| formula | system | method | remark | result |
|---|---|---|---|---|
| Mo substituting for Si at the coincidence interface of tetragonal MoSi2(110) with N-terminated TiN(111) | one antisite atom per 0.71 nm², matched at 4:9 surface cells, rotated by 0.1°, TiN strained by 0.9% and 0.6% | DFT (r2SCAN) | not checked against measurements; an idealized interface, with no sites tried inside the TiN; the antisite atom relaxes over 1 Å off that site | solute segregation energy to the energetically preferred site from a substitutional site in bulk MoSi2 (negative if bound) -3.29 eV |
| As-for-Si substitution at the (114)[1-10] symmetric tilt grain boundary in MoSi2 with the C11b structure | replacing silicon 2.0 Å from the grain-boundary plane, one solute atom for every 0.81 nm² | DFT (r2SCAN) | not checked against measurements | energy change on moving the solute from a substitutional site in bulk MoSi2 to the segregation site -0.57 eV |